Task: estimate the rev-vdW-DF2 result for c-[C(C(CH₂)(CH₃))CH(O)CHC(CH₂)CHCH]* + O* → c-[C(C(CH₂)₂)CH(O)CHC(CH₂)CHCH]* + OH* on Ru(0001) (remark: this method missed its lab check).
Answer: ΔE‡ from the separately adsorbed reactants 1.13 eV

Q: What does rev-vdW-DF2 give for the reaction N(CH3)2* + N2H4* → HN(CH3)2* + NH2NH* on Mo(321) (remark: this method missed its lab check; a much lower path may exist)?
A: The ΔE‡ from the separately adsorbed reactants is 1.14 eV.